DFT-HSE06 run on baddeleyite-type HfO2, (H_i–Ba_Hf) defect complex finished: metastable transition level above valence band (0/-1) = 1.32 eV, metastable transition level below conduction band (0/-1) = 4.37 eV, metastable transition level above valence band (-2/-3) = 2.46 eV, metastable transition level below conduction band (-2/-3) = 3.23 eV